Crystal  System  Method  Remark  lg(k∞/s⁻¹) at T = 200 °C  lg(k∞/s⁻¹) at T = 300 °C  lg(k∞/s⁻¹) at T = 400 °C
gas-phase reaction ZnMe(iPr) → ZnHMe + propene  -  transition-state theory on r²SCAN-D4//PBE0-D3(BJ)  not checked against measurements  -6.2  -2.7  -0.3
gas-phase reaction Hf(NHEt)(NMe2)3 → Hf(NH2)(NMe2)3 + C2H4  -  transition-state theory on CCSD(T)//PBE0-D3(BJ)  not checked against measurements  -17.6  -12.2  -8.4
gas-phase reaction Hf(NiPr2)4 → HfH(NiPr2)3 + iPrN=CMe2  -  transition-state theory on ωB97M-V  not checked against measurements  -5.3  -2.1  0.1
the gas-phase reaction Sb(OEt)3 → SbH(OEt)2 + MeCHO  -  transition-state theory on r²SCAN-D4//PBE0-D3(BJ)  not checked against measurements  -5.3  -2.1  0.2
gas-phase reaction Zr(NMe2)4 → ZrH(NMe2)3 + MeN=CH2  -  transition-state theory on CCSD(T)//PBE0-D3(BJ)  not checked against measurements; the saddle lies below the separated products  -5.7  -2.4  -0.1
gas-phase reaction In(nBu)Cl2 → InHCl2 + C4H8  C4H8: 1-butene  transition-state theory on CCSD(T)//PBE0-D3(BJ)  not checked against measurements  -8.7  -4.9  -2.2
the gas-phase reaction Si(OEt)4 → SiH(OEt)3 + MeCHO  -  transition-state theory on r²SCAN-D4//PBE0-D3(BJ)  not checked against measurements  -18.3  -12.7  -8.8
gas-phase reaction TeH(hmds) → Te + SiMe3(NHSiMe3)  hmds: bis(trimethylsilyl)amido  transition-state theory on CCSD(T)//PBE0-D3(BJ)  not checked against measurements; the products need a change of spin  -2.1  0.6  2.4